DFT results

r²SCAN+rVV10 gives a surface Ru atom (bonded to 9 Ru, and to Mo of the adsorbate; level with the adsorbate-free surface's top heavy atom; one of 2 alike) beside intact adsorbed Mo(C6H6)2 on bare Ru(0001) (coverage 0.99 per nm²) (remark: partly dissociated, with a bond stretched by over 18%; at best metastable, as a reacted form is lower) a shortest Ru-Ru bond distance of 2.59 Å, a maximum Ru–Ru bond length of 2.87 Å and a Ru–Mo(ads) bond length of 2.53 Å.